Simulation summary

rhombohedral Zr3N2(11-20) [R3m, No. 160], 8.0-Å-thick slab by HSE → work function 3.22 eV
Ba2Rh [P-3m1], (11-20) surface, 8.8 Å film by BEEF-vdW → work function 2.52 eV
ZrMnGe, thin film exposing the (001) face, about 14 Å thick, orientation given in the ordered crystal's axes, with hafnium in place of the outermost zirconium by SOGGA (remark: doubtful) → work function 3.38 eV
tetragonal Rh4CoAl5(101) [P4/mmm, No. 123], 11.6-Å-thick slab by GGA-PBEsol → work function 3.98 eV
MnP-type nickel monosilicide(001) [Pnma, No. 62], 8.3-Å-thick slab by HSE → work function 4.53 eV [experiment: NiSi (Pnma): work function 4.84 eV]
rhombohedral Ni2CuSn4(10-11) [R-3m, No. 166], 10.7-Å-thick slab by LDA → work function 4.43 eV
ZrTa2 [P63/mmc], (10-10) surface, 9.6 Å film by MVS → work function 3.91 eV
orthorhombic Ti3Ru3Ni2Al2(010) [Amm2, No. 38], 4.1-Å-thick slab by r2SCAN+rVV10 → work function 4.45 eV
tetragonal LaPd2GaGe(100) [P4/nmm, No. 129], 8.6-Å-thick slab by rMS-RPBEl → work function 3.71 eV
orthorhombic tristrontium diarsenide(100) [Immm, No. 71], 6.8-Å-thick slab by GAM → work function 3.09 eV
orthorhombic ScWO4(010) [Cmmm, No. 65], 10.4-Å-thick slab by HSE (remark: doubtful) → work function 4.19 eV
HfCoSi [Pnma], (010) surface, 9.5 Å film by GGA-PBEsol → work function 4.47 eV